{"formula": "α-cristobalite SiO2(101) with 4.9 single silanols per nm²", "case": "Al atom (in AlCl3; bonded to 3 Cl, and to O of the surface; one of 2 alike) of reacted Al2Cl6 (split into 2 × AlCl3 (on O)), coverage 0.61 per nm²", "xc": "PBEsol ΔSCF on r2SCAN+rVV10 geometries", "remark": "its lab check passed, but had no case like this; its calibration, in a metal, may not carry over; other products may be lower", "BE(Al 2p3/2) relative to E_vac of the surface prior to adsorption (single-line experimental calibration) [eV]": 80.49}
{"formula": "Al₂O₃ (amorphous, 7.2 surface OH per nm²)", "case": "surface Al atom (bonded to 4 O, and to O of the adsorbate; 1.7 Å below the adsorbate-free surface's top heavy atom) beside reacted HCOOH (split into CHO2 (on Al) and H (on O)), adsorbed at a surface density of 0.90 × 10¹⁴ per cm²", "xc": "PBEsol ΔSCF on r2SCAN+rVV10 geometries", "remark": "one small patch, and a learned potential made the glass; the surface is metastable, as it has a lower form; its calibration, in a metal, may not carry over; other products may be lower", "BE(Al 2p3/2) relative to E_vac of the surface prior to adsorption (single-line experimental calibration) [eV]": 79.50}
{"formula": "clean RuAl(110)", "case": "surface Al atom (bonded to 6 Ru and 4 Al, and to Cl of the adsorbate; level with the adsorbate-free surface's top heavy atom; one of 2 alike) beside reacted SnCl4 (split into Cl2Sn (on Ru) and 2 × Cl (on Al and Ru)), adsorbed at a surface density of 1.00 × 10¹⁴ per cm²", "xc": "PBEsol ΔSCF on r2SCAN+rVV10 geometries", "remark": "its lab check passed, but had no case like this; its calibration, in a metal, may not carry over; other products may be lower", "Al 2p3/2 binding energy (referenced to the Fermi level, calibrated to one measured line) [eV]": 72.35}
{"formula": "clean AlN(10-10)", "case": "surface Al atom (bonded to 4 N, and to In of the adsorbate; 1.0 Å below the adsorbate-free surface's top heavy atom) beside intact adsorbed InMe3, adsorbed at a surface density of 1.08 × 10¹⁴ per cm²", "xc": "r2SCAN ΔSCF on r2SCAN+rVV10 geometries", "remark": "its lab check passed, but had no case like this; partly dissociated, with a bond stretched by over 18%; its calibration, in a metal, may not carry over; at best metastable, as a reacted form is lower", "BE(Al 2p3/2) relative to E_vac of the surface prior to adsorption (single-line experimental calibration) [eV]": 77.61}
{"formula": "clean NiAl(110)", "case": "surface Al atom (bonded to 8 Ni and 5 Al, and to N of the adsorbate; 2.0 Å below the adsorbate-free surface's top heavy atom) beside reacted NF3 (split into N (on Al and Ni) and 3 × F (on Al)), adsorbed at a surface density of 1.08 × 10¹⁴ per cm²", "xc": "PBEsol ΔSCF on r2SCAN+rVV10 geometries", "remark": "its lab check passed, but had no case like this; its calibration, in a metal, may not carry over; other products may be lower", "Al 2p3/2 binding energy (referenced to the Fermi level, calibrated to one measured line) [eV]": 72.78}
{"formula": "pristine W(110)", "case": "Al atom (in CH3Al; bonded to C, and to 4 W of the surface) of reacted AlMe3 (split into CH3Al (on W) and 2 × CH3 (on W)), adsorbed at a surface density of 0.88 × 10¹⁴ per cm²", "xc": "PBEsol ΔSCF on r2SCAN+rVV10 geometries", "remark": "its lab check passed, but had no case like this; its calibration, in a metal, may not carry over; other products may be lower", "Al 2p3/2 binding energy (referenced to the Fermi level, calibrated to one measured line) [eV]": 71.99}
{"formula": "pristine Al(111)", "case": "surface Al atom (bonded to 7 Al, and to Si of the adsorbate; 0.3 Å above the adsorbate-free surface's top heavy atom) beside the adsorbed product of the step SiMe3(NMe2) → SiMe3* + NMe2*, adsorbed at a surface density of 0.91 × 10¹⁴ per cm²", "xc": "RPBE ΔSCF on r2SCAN+rVV10 geometries", "remark": "its lab check passed, but had no case like this; the product may have lower forms", "Al 2p3/2 binding energy (referenced to the Fermi level, calibrated to one measured line) [eV]": 72.50, "Al 2p3/2 BE shift from the substrate signal [eV]": -0.14}
{"formula": "gaseous dichloro(methyl)aluminium (AlMeCl2)", "case": "Al atom (bonded to C and 2 Cl), isolated molecule", "xc": "RPBE ΔSCF on r2SCAN+rVV10 geometries", "remark": "its lab check passed, but lacked some of these elements; its calibration, in a metal, may not carry over", "Al 2p3/2 CEBE (vs. vacuum, calibrated to one measured line) [eV]": 81.36}